First-principles data

According to PET-OMat-S+D3(BJ) (machine-learned potential), TaReS4 (space group No. 6) has a formation energy per atom of -1.0 eV atom⁻¹.

At the rev-vdW-DF2 level, Sb incorporated on the Se sublattice in MoSSe (space group No. 187) (under +2% of biaxial strain in the (0001) plane, 1 in 8) (remark: doubtful: the moment doesn't fit the electron count, so bands are partly filled on this k-mesh) shows a total spin moment m_s of the cell of 0.688 μB and a max. atomic spin moment m_s of 0.094 μB.

At the DFT (PBEsol) level, ordered CdS0.5Se0.5 (space group No. 123) shows a formation energy per atom of -0.5 eV atom⁻¹.

At the r2SCAN meta-GGA level, a neutral Ga vacancy (6-fold site) in Pt2Ga3 (space group No. 164) (30-atom cell) shows a N(E) within ~0.4 eV of E_F of 0.226 states/eV per atom.

At the DFT (PBEsol) level, the (100) surface of HPbOBr (space group Pnma) (3.6 Å film) shows an E_vac − E_VBM of 6.0 eV.

According to DFT (PBEsol), a (11-20)-oriented surface of PbCdS2 (space group No. 166) (4.0 Å film) has an average distance from each atom to its closest neighbor of 2.538 Å, a slab thickness between the outermost nuclei of 2.044 Å and a separation of the closest pair of atoms of 2.499 Å.

At the DFT (PBEsol) level, a (110)-oriented surface of TiMg (space group No. 221) (7.1 Å film) shows a vacuum work function of 4.2 eV.

At the DFT (PBEsol) level, ordered ThSi0.5Ge0.5 (space group No. 26) (remark: without LO-TO splitting) shows a highest Γ-point phonon frequency of 271 1/cm.